According to r2SCAN and r2SCAN+rVV10, GaYBa₂S₅ [Cmc2₁, #36] (remark: signs depend on the cell's orientation) has a r23^el of -0.78 pm/V, a r42^el of -0.79 pm/V, a r33^el of -0.59 pm/V, a r13^el of 0.81 pm/V and a r51^el of 0.88 pm/V. At the r2SCAN level, K 2p core electrons in TaK₃F₈ [P6₃mc, #186] (reference: potassium, in space group 229) shows a VBM-referenced binding energy (BE) of 291.03 eV, a core-level shift of -3.57 eV, a core-level shift in the initial-state approximation of -5.68 eV and a final-state contribution to the CLS of 2.11 eV.